{"compound": "Mg3Rh4Al", "space_group": "Im-3m", "method": "time-dependent r²SCAN", "energy of the dominant peak in the electron energy-loss spectrum from time-dependent DFT [eV]": 21.8}